Computed values

EAM (force field) run on Ag₂CuAl in C2/c finished: Debye temperature from elastic wave velocities = 293.4 K
DFT (PBE) run on Zn₂Cd₂SeTe₃ in R3m finished: Debye temperature from elastic wave velocities = 190.1 K